Computed values

Zr2CdZn2 (I4/mmm)
functional: r²SCAN
V/N: 18.6 Å^3/atom

chromium sesquiselenide (Cr2Se3) (P-31c)
functional: r²SCAN
net magnetization: 1.20 μ_B/atom

BiInSeS2 (Pnma)
functional: r²SCAN
incompressibility: 29 GPa

rocksalt lanthanum monoantimonide
functional: PBEsol
formation energy from the elements: -1.25 eV per atom
measured: formation enthalpy -70.8 kcal/mol (NaCl type)

In2AlP3 (Imm2)
functional: HSE06
calculated minimum vertical gap between the valence and conduction bands: 2.12 eV

Ti6GaC3 (P2_1/m)
functional: r²SCAN+DMFT at 600 K with a fixed double counting, paramagnetic
DMFT spectral gap in the paramagnetic state: 0.0 eV
DMFT mass enhancement: 1.13
DMFT Sommerfeld coefficient Cel/T per formula unit: 15.4 mJ/(mol K²)
maximum instantaneous local moment along a single axis (DMFT): 1.57 μB
largest persistent on-site moment along one axis in the paramagnetic DMFT solution: 0.10 μB

Ag2NiF4 (P21/c)
functional: HSE06
calculated bandgap energy: 2.63 eV

Mg3SeS2 (P-3m1)
functional: diffusion Monte Carlo on cohesion (with LDA's fixed nodes)
E_coh (DMC): 3.82 eV per atom